M'-lutetium tantalate / SCAN / theoretical smallest direct gap: 4.754 eV
Ga2TeSe, sheet / PBE0@PBE / theoretical smallest direct gap: 2.641 eV